DFT results

## PtCu5Ni (P1, No. 1)
r2SCAN+rVV10 results
electronic density of states near the Fermi level (within about 0.4 eV): 0.507 states/eV per atom

## Pd3Sb2 (Ibam), (010) surface, 10.9 Å film
HSEsol results
WF: 4.66 eV

## SrScCuSeTe2(110) surface (Cmcm, No. 63), d_slab = 4.0 Å
DFT (PBEsol) results
VBM depth below vacuum: 4.73 eV

## ordered CdS0.5Se0.5(100) surface (Pmmn, No. 59), d_slab = 7.8 Å
r2SCAN+D3(BJ)-ATM results
E_surf: 0.75 J/m²